- cubic lithium arsenate (Li$_3$AsO$_4$) (P$\bar{4}$3n, cubic), (001) biaxial strain, ε = +3%: DFT-LDA harmonic mean of the directional hole effective masses 1.744 m0, E$_{strain}$ 8.465 meV per atom, average in-plane stress (σ$_{xx}$ + σ$_{yy}$)/2 (tensile > 0) 4.309 GPa
- Ag2Al2SeS3 (C2/m): DFT (PBEsol) harmonic mean of the directional hole effective masses 0.996 m0
- PbGeBr4 (C2/m): rVV10 (remark: doubtful) harmonic mean of the directional hole effective masses 0.837 m0
- MgCd3Zn2Se6 (P3m1): WC harmonic mean of the directional hole effective masses 0.275 m0
- tetragonal Mg$_2$CdHgTe$_4$ (I$\bar{4}$, tetragonal), (001) biaxial strain, ε = +3%: DFT (PBEsol) harmonic mean of the directional hole effective masses 0.234 m0, E$_{strain}$ 6.342 meV per atom, average in-plane stress (σ$_{xx}$ + σ$_{yy}$)/2 (tensile > 0) 0.990 GPa
- SnSiO4 (P312), -1.5% biaxial strain in the (0001) plane: DFT (PBEsol) (remark: doubtful: the cell's symmetry or starting geometry may have kept it from a lower structure) harmonic mean of the directional hole effective masses 1.482 m0, E$_{strain}$ 4.644 meV per atom, average in-plane stress (σ$_{xx}$ + σ$_{yy}$)/2 (tensile > 0) -2.348 GPa
- orthorhombic Ge$_2$H$_6$O$_2$S (Cmcm, orthorhombic), -0.75% [010] uniaxial strain: MS0 harmonic mean of the directional hole effective masses 1.638 m0
- hexagonal RbSc$_2$TlSe$_4$ (P$\bar{6}$m2, hexagonal), at the lattice parameters of RbY$_2$TlSe$_4$: DFT (PBEsol) harmonic mean of the directional hole effective masses 0.546 m0
- tetragonal LiNaAl$_2$Se$_4$ (I$\bar{4}$2m, tetragonal), at the lattice parameters of LiAgAl$_2$Se$_4$: DFT (PBEsol) (remark: doubtful) harmonic mean of the directional hole effective masses 1.252 m0
- monoclinic magnesium molybdate (MgMoO$_4$) (C2/c, monoclinic): r2SCAN+rVV10 (remark: doubtful) harmonic mean of the directional hole effective masses 1.452 m0
- tetragonal K$_2$ZrI$_4$Br$_2$ (I4/m, tetragonal): DFT (PBEsol) harmonic mean of the directional hole effective masses 0.619 m0
- trigonal HfSn$_2$SSe$_5$ (P3m1, trigonal), -0.75% [1$\bar{1}$00] uniaxial strain: r2SCAN+D3(BJ) harmonic mean of the directional hole effective masses 0.515 m0, E$_{strain}$ 0.533 meV per atom, uniaxial stress (tension positive) -0.853 GPa